Crystal; Case; Theory; Remark; Result
the reaction Al(CH3CH(CH2)CH3)(Me-amd)* → Al(Me-amd)* + CH3CH(CH2)CH3* on Al-terminated Ni2Al3(10-11); Me-amd: N,N'-dimethylacetamidinate; harmonic transition-state theory on rev-vdW-DF2; this method missed its lab check on barriers; "log10 of the rate constant of the forward reaction in s⁻¹ at 200 °C -3.9; log10 of the rate constant of the forward reaction in s⁻¹ at 300 °C -0.9; log10 of the rate constant of the forward reaction in s⁻¹ at 400 °C 1.2; log10 k_b (s⁻¹ per site, unit coverages) at 300 °C 0.6"
conversion of adsorbed Ru(acac)3 into adsorbed Ru(CH3C(O)CHC(CH2)O)(acac)2 plus adsorbed H on Ru(10-15) covered beforehand with 10.6 B per nm²; 1.69 nm² cell, acac: acetylacetonate; harmonic transition-state theory on optB88-vdW//rev-vdW-DF2; "the same calculation in rev-vdW-DF2 missed its lab check on clean surfaces' barriers; the surface itself rearranges; the program warned about an electronic state; the search may have missed a lower arrangement of the layer; may be too fast, as any rise to the separated fragments isn't counted"; "log10 of the rate constant of the forward reaction in s⁻¹ at 200 °C 9.0; log10 of the rate constant of the forward reaction in s⁻¹ at 300 °C 9.7; log10 of the rate constant of the forward reaction in s⁻¹ at 400 °C 10.2"
reaction Ti(CH3)Cp2* → Ti(CH3)(Cp)* + (Cp)* on Si-terminated C49-TiSi2(021) (axes a < c < b); -; harmonic transition-state theory on optB88-vdW//rev-vdW-DF2; "the same calculation in rev-vdW-DF2 missed its lab check on barriers; DFT didn't follow the whole path"; "log10 of the rate constant of the forward reaction in s⁻¹ at 200 °C 2.3; log10 of the rate constant of the forward reaction in s⁻¹ at 300 °C 4.0; log10 of the rate constant of the forward reaction in s⁻¹ at 400 °C 5.2; log10 k_b (s⁻¹ per site, unit coverages) at 300 °C -0.9"
reaction MoHCp(CO)* → MoH(Cp)* + CO* on Mo(110); -; harmonic transition-state theory on rev-vdW-DF2; "this method missed its lab check on barriers; only an estimate, as no saddle converged"; "log10 of the rate constant of the forward reaction in s⁻¹ at 200 °C 3.4; log10 of the rate constant of the forward reaction in s⁻¹ at 300 °C 5.2; log10 of the rate constant of the forward reaction in s⁻¹ at 400 °C 6.4"
cleavage reaction N2H4(a) → 2 NH2(a) on the CH2CHCH2-covered Ir(211) facet (1.8 CH2CHCH2 per square nanometre); 1.09 nm² of surface per periodic cell; harmonic transition-state theory on rev-vdW-DF2; this method missed its lab check on clean surfaces' barriers; "log10 of the rate constant of the forward reaction in s⁻¹ at 200 °C 11.5; log10 of the rate constant of the forward reaction in s⁻¹ at 300 °C 11.8; log10 of the rate constant of the forward reaction in s⁻¹ at 400 °C 12.1; log10 k_b (s⁻¹ per site, unit coverages) at 300 °C -10.6"
reaction Zr(N(CH3)2)2(Cp)* → Zr(N(CH3)2)(Cp)* + N(CH3)2* on Al-terminated D023-ZrAl3(110); -; harmonic transition-state theory on r2SCAN+rVV10//rev-vdW-DF2; the same calculation in rev-vdW-DF2 missed its lab check on barriers; "log10 of the rate constant of the forward reaction in s⁻¹ at 200 °C 4.2; log10 of the rate constant of the forward reaction in s⁻¹ at 300 °C 5.9; log10 of the rate constant of the forward reaction in s⁻¹ at 400 °C 7.1; log10 k_b (s⁻¹ per site, unit coverages) at 300 °C -2.2"
reaction of adsorbed H2O with adsorbed Cl to form adsorbed HCl and OH on the Si-terminated (210) surface of HfSi (lattice constants b < c < a); -; harmonic transition-state theory on RPBE//rev-vdW-DF2; "freeing the products takes more than this barrier; no saddle was found on the path; a reactant or product has no intact minimum"; "log10(k_f/s⁻¹) at 200 °C, per site at unit coverages 3.5; log10(k_f/s⁻¹) at 300 °C, per site at unit coverages 5.4; log10(k_f/s⁻¹) at 400 °C, per site at unit coverages 6.7"
bond-breaking step that turns adsorbed CH2CNH into adsorbed CH2CN plus hydrogen adatom on Co/Si-terminated CoSi2(110); -; harmonic transition-state theory on optB88-vdW//rev-vdW-DF2; the same calculation in rev-vdW-DF2 missed its lab check on barriers; "log10 of the rate constant of the forward reaction in s⁻¹ at 200 °C 1.3; log10 of the rate constant of the forward reaction in s⁻¹ at 300 °C 3.4; log10 of the rate constant of the forward reaction in s⁻¹ at 400 °C 4.9; log10 k_b (s⁻¹ per site, unit coverages) at 300 °C 7.0; base-10 logarithm of the reactive sticking coefficient at 300 °C 0.0"
*SiH3N(CH3)2 decomposition to *N(CH3)2 + *SiH3 over the Si-terminated (110) facet of Mo3Si already covered by 8.9 Cl adatoms per nm²; 1.35 nm² of surface per periodic cell; harmonic transition-state theory on RPBE//rev-vdW-DF2; "the surface itself rearranges; the layer rearranges into a higher form than its reference, and a lower one may exist; may be too fast, as any rise to the separated fragments isn't counted; the reactant is unbound in this method, so this means little"; "log10 of the rate constant of the forward reaction in s⁻¹ at 200 °C -37.7; log10 of the rate constant of the forward reaction in s⁻¹ at 300 °C -29.5; log10 of the rate constant of the forward reaction in s⁻¹ at 400 °C -23.7"
CHCHO* → C2H2* + O* on Rh(100); -; harmonic transition-state theory on optB88-vdW//rev-vdW-DF2; the same calculation in rev-vdW-DF2 missed its lab check on barriers; "log10 of the rate constant of the forward reaction in s⁻¹ at 200 °C 1.4; log10 of the rate constant of the forward reaction in s⁻¹ at 300 °C 3.4; log10 of the rate constant of the forward reaction in s⁻¹ at 400 °C 4.9; log10 k_b (s⁻¹ per site, unit coverages) at 300 °C -0.5"
bond-breaking step that turns adsorbed Hf(NH3)I2 into adsorbed Hf(NH3)I plus iodine adatom on Hf/N-terminated HfN(100); -; harmonic transition-state theory on RPBE//rev-vdW-DF2; -; "log10 of the rate constant of the forward reaction in s⁻¹ at 200 °C 9.2; log10 of the rate constant of the forward reaction in s⁻¹ at 300 °C 9.9; log10 of the rate constant of the forward reaction in s⁻¹ at 400 °C 10.4"
reaction Ru(EtCp)* → Ru(cyclo[C(CH2CH2)CHCHCHCH])* + H* on Al/Ru-terminated RuAl(110); -; harmonic transition-state theory on rev-vdW-DF2; this method missed its lab check on barriers; "log10 of the rate constant of the forward reaction in s⁻¹ at 200 °C 6.7; log10 of the rate constant of the forward reaction in s⁻¹ at 300 °C 7.7; log10 of the rate constant of the forward reaction in s⁻¹ at 400 °C 8.4; log10 k_b (s⁻¹ per site, unit coverages) at 300 °C 7.7"